| Formula | System | Theory | Remark | log10 of the site-normalized net reaction rate in s⁻¹ at 150 °C, with competing channels neglected | log10 of the site-normalized net reaction rate in s⁻¹ at 250 °C, with competing channels neglected | log10 of the site-normalized net reaction rate in s⁻¹ at 350 °C, with competing channels neglected | log10 of the site-normalized net reaction rate in s⁻¹ at 450 °C, with competing channels neglected |
|---|---|---|---|---|---|---|---|
| amorphous SiO2 with 4.1 OH per nm², carrying the product of O-H* + MoO2Br2 → O-MoO2Br* + HBr | reaction MoO2Br* + H2 → MoHOBr(OH)*, cell footprint 1.45 nm², gas pressure set to 10 Pa | transition-state theory on HSE06-D3(BJ)//r2SCAN+rVV10 | not checked against measurements; a lower path may exist; one patch of a glass that a learned potential made; the product can fall back, so it assumes a further step that takes 1 s; the slab has a lower form; with estimated vibrations | -13.6 | -11.1 | -11.0 | -11.1 |